DFT results

crystal & space group & functional & ΔE$_{f}$ [eV per atom] & measured \\
\hline
CaNi$_{2}$Zn$_{3}$ & P6/mmm & r2SCAN & -0.31 & - \\
chalcopyrite CdSnAs2 & I-42d & r2SCAN & -0.20 & formation enthalpy = -60.7 kJ/mol \\